Simulation summary

r2SCAN+rVV10 predicts that the reaction Ru(EtCp)2 → C14H17Ru* + H* (by C-H scission, and then H2O leaves to the gas; Ru(EtCp)2 = bis(ethylcyclopentadienyl)ruthenium) at a full inhibitor layer of 3-hexyne (bound by hexyne + H* → C6H11*; 2.8 per nm²) on Cu2O(100) with 5.6 bridging OH per nm² (a model of copper's native oxide) (1.43 nm² cell) (remark: not checked against measurements; from a constrained structure, not a true saddle; the highest top is that of the by-product's leaving) has an energy of the transition state with respect to the separated reactants of 1.79 eV, an activation barrier from the adsorbed state of 2.57 eV and an energy of an earlier top, at which the bonds change (relative to the separated reactants) of 1.47 eV.
rev-vdW-DF2//r2SCAN+rVV10 gives the reaction Mo(MeCp)(CO)2(NO) → Mo(MeCp)(CO)(NO)* + CO* (Mo(MeCp)(CO)2(NO) = dicarbonyl(methylcyclopentadienyl)(nitrosyl)molybdenum) at a full inhibitor layer of butanethiol (bound by BuSH → C4H9S* + ½ H2; 6.1 per nm²) on bare W(110) (1.48 nm² cell) (remark: not checked against measurements; the inhibitors move aside, over an unknown barrier; the top may be a constrained point on the way into the layer) an energy of the transition state with respect to the separated reactants of 5.13 eV and a shift of the transition-state energy by the inhibitor, inhibited less uninhibited surface, each at its best site of 10.92 eV.
rev-vdW-DF2//r2SCAN+rVV10 gives the reaction Si-H* + MoOCl4 → Si-Cl* + MoHOCl3 on Si0.5Ge0.5(100)-(2×1), with one H on each dimer atom (1.22 nm² cell) (remark: r2SCAN+rVV10 missed its lab check on barriers; a higher saddle may lie on the way; a lower path may exist; one random arrangement of the alloy) an energy of the transition state with respect to the separated reactants of 0.02 eV.
rev-vdW-DF2//r2SCAN+rVV10 predicts that the reaction SiH3(NSi2H6) → SiH2(NSi2H6)* + H* at a full inhibitor layer of butanethiol (bound by BuSH → C4H9S* + ½ H2; 6.1 per nm²), less one molecule per cell, on pristine Cu(111) (in-plane cell area 1.48 nm²) (remark: not checked against measurements; from a constrained structure, not a true saddle; the top may be a constrained point on the way into the layer) has an energy of the transition state with respect to the separated reactants of 0.44 eV, an activation barrier from the adsorbed state of 0.85 eV and a shift of the transition-state energy by the inhibitor, inhibited less uninhibited surface, each at its best site of 0.97 eV.
r2SCAN+rVV10 predicts that the reaction [C8H17S]* + Ru(EtCp)2 → EtCp* + [C8H17S]Ru(EtCp) (Ru(EtCp)2 = bis(ethylcyclopentadienyl)ruthenium) at a full inhibitor layer of 1-octanethiol (bound by OctSH → C8H17S* + ½ H2; 5.6 per nm²) on bare TiN(100) (1.78 nm² cell) (remark: not checked against measurements; from a constrained structure, not a true saddle) has an energy of the transition state with respect to the separated reactants of 12.60 eV.
optB88-vdW//r2SCAN+rVV10 gives the reaction O-[C3H9Si]* + Cu(dmap)2 → O-Cu(dmap)* + [C3H9Si]dmap (Cu(dmap)2 = bis(1-dimethylamino-2-propoxo)copper) at a full inhibitor layer of (dimethylamino)trimethylsilane (bound by SiMe3(NMe2) + H* → SiC3H9* + C2H7N; 0.7 per nm²) on methylated a-SiO2 slab modeling SiOCH, bearing 2.8 Si-CH3 groups and 1.4 OH groups per nm² (in-plane cell area 1.45 nm²) (remark: not checked against measurements; one patch of a glass that a learned potential made; the slab may have a lower form) an energy of the transition state with respect to the separated reactants of 0.35 eV, an activation barrier from the adsorbed state of 1.56 eV, a reaction energy from the separated reactants to the adsorbed products of -0.43 eV and a net reaction energy with reactants and products at infinite separation of 0.42 eV.
rev-vdW-DF2//r2SCAN+rVV10 gives the reaction RuO4 → RuO3* + O* at a full inhibitor layer of benzenethiol (bound by PhSH → C6H5S* + ½ H2; 1.9 per nm²) on bare Ru(0001) (1.57 nm² cell) (remark: not checked against measurements; an unconfirmed saddle; its electronic state is in doubt; the inhibitors move aside, over an unknown barrier) an energy of the transition state with respect to the separated reactants of -3.24 eV and a shift of the transition-state energy by the inhibitor, inhibited less uninhibited surface, each at its best site of 1.30 eV.
optB88-vdW//r2SCAN+rVV10 gives the reaction O-H* + Hf(NMe2)4 → O-Hf(NMe2)3* + HNMe2 (Hf(NMe2)4 = tetrakis(dimethylamido)hafnium) at a full inhibitor layer of isopropanol (bound by iPrOH + OH* → C3H7O* + H2O; 5.0 per nm²), less one molecule per cell, on OH-terminated amorphous HfO2 (6.7 OH nm⁻²) (in-plane cell area 1.19 nm²) (remark: not checked against measurements; one patch of a glass that a learned potential made) an energy of the transition state with respect to the separated reactants of 1.51 eV, an activation barrier from the adsorbed state of 2.45 eV, a shift of the transition-state energy by the inhibitor, inhibited less uninhibited surface, each at its best site of 3.53 eV, a reaction energy from the separated reactants to the adsorbed products of 0.76 eV and a net reaction energy with reactants and products at infinite separation of 0.64 eV.
ωB97M-V//r2SCAN+rVV10 predicts that the reaction [C8H17O3P]H* + MoO2Cl2 → [C8H17O3P]MoO2Cl* + HCl at a full inhibitor layer of octylphosphonic acid (bound by OctPO3H2 + NH2* → PC8H18O3* + NH3; 4.3 per nm²), less one molecule per cell, on amorphous Si3N4 with 4.3 NH2 and 4.3 NH per nm² (1.16 nm² cell) (remark: not checked against measurements; an unconfirmed saddle; its edge-sharing tetrahedra may be unusually reactive; one patch of a glass that a learned potential made; the reference layer relaxed to a lower form; the slab has a lower form) has an energy of the transition state with respect to the separated reactants of -0.10 eV and an activation barrier from the adsorbed state of 0.49 eV.
optB88-vdW//r2SCAN+rVV10 predicts that the reaction MoCl5 → MoCl4* + Cl* at a full inhibitor layer of CF3C2H4SH (bound by CF3C2H4SH → C3H4SF3* + ½ H2; 5.9 per nm²) on bare Mo(110) (1.54 nm² cell) (remark: not checked against measurements; the top may be a constrained point on the way into the layer) has an energy of the transition state with respect to the separated reactants of 5.15 eV.
rev-vdW-DF2//r2SCAN+rVV10 gives the reaction Ru(tmm)(CO)3 → C7H5O3Ru* + H* (by C-H scission, and then H2O leaves to the gas; Ru(tmm)(CO)3 = tricarbonyl(trimethylenemethane)ruthenium) at a full inhibitor layer of 3-hexyne (bound by hexyne + H* → C6H11*; 2.8 per nm²) on wz-CoO(0001) with 5.7 bridging OH nm⁻², as a model of the native oxide on cobalt (in-plane cell area 1.40 nm²) (remark: not checked against measurements; an unconfirmed saddle; this method nearly closes the oxide's gap) an energy of the transition state with respect to the separated reactants of 2.30 eV, an activation barrier from the adsorbed state of 2.61 eV and a shift of the transition-state energy by the inhibitor, inhibited less uninhibited surface, each at its best site of 1.97 eV.
r2SCAN+rVV10 gives the reaction HfCl4 → HfCl3* + Cl* at a full inhibitor layer of butylphosphonic acid (bound by BuPO3H2 → PC4H10O3* + ½ H2; 4.8 per nm²), less one molecule per cell, on bare Pt(111) (1.67 nm² cell) (remark: not checked against measurements; an unconfirmed saddle; the reference layer relaxed to a lower form) an energy of the transition state with respect to the separated reactants of -1.70 eV, an activation barrier from the adsorbed state of 0.85 eV and a shift of the transition-state energy by the inhibitor, inhibited less uninhibited surface, each at its best site of -0.01 eV.
optB88-vdW//r2SCAN+rVV10 gives the reaction O-[C6H11]* + Ru(EtCp)2 → O-Ru(EtCp)* + [C6H11]EtCp (Ru(EtCp)2 = bis(ethylcyclopentadienyl)ruthenium) at a full inhibitor layer of 3-hexyne (bound by hexyne + H* → C6H11*; 2.7 per nm²), less one molecule per cell, on amorphous MoO3 with 4.1 × 10¹⁴ OH/cm² (model of Mo native oxide) (in-plane cell area 1.46 nm²) (remark: not checked against measurements; one patch of a glass that a learned potential made) an energy of the transition state with respect to the separated reactants of 2.46 eV, an activation barrier from the adsorbed state of 3.56 eV, a reaction energy from the separated reactants to the adsorbed products of 1.02 eV and a net reaction energy with reactants and products at infinite separation of 0.67 eV.
rev-vdW-DF2//r2SCAN+rVV10 gives the reaction Si-H* + MoF6 → Si-F* + MoHF5 on 4H-SiC(0001) slab with every top-layer silicon atom terminated by one hydrogen atom (in-plane cell area 0.98 nm²) (remark: r2SCAN+rVV10 missed its lab check on barriers; on the hexagonally stacked one of this polytype's two terraces) an energy of the transition state with respect to the separated reactants of 1.17 eV.
r2SCAN+rVV10 gives the reaction O-H* + Zr(NMe2)4 → O-Zr(NMe2)3* + HNMe2 (Zr(NMe2)4 = tetrakis(dimethylamido)zirconium) at a full inhibitor layer of butanethiol (bound by BuSH + OH* → C4H9S* + H2O; 3.0 per nm²) on hydroxylated monoclinic ZrO2(-111) facet bearing 4.5 bridging OH groups per square nanometer (in-plane cell area 1.33 nm²) (remark: not checked against measurements; an unconfirmed saddle; other bonds change too; the true top may be higher) an energy of the transition state with respect to the separated reactants of -1.11 eV and a shift of the transition-state energy by the inhibitor, inhibited less uninhibited surface, each at its best site of 1.47 eV.
rev-vdW-DF2//r2SCAN+rVV10 predicts that the reaction GeCl4 → GeCl3* + Cl* (with one of the surface's OH pulled off it and onto the Ge, so that the unit has no bond to the surface) on OH-terminated amorphous Al2O3 (7.2 OH nm⁻²) (in-plane cell area 1.11 nm²) (remark: r2SCAN+rVV10 missed its lab check on barriers; a lower path may exist; one patch of a glass that a learned potential made; the saddle may be that of another motion; the slab has a lower form) has an energy of the transition state with respect to the separated reactants of 0.12 eV.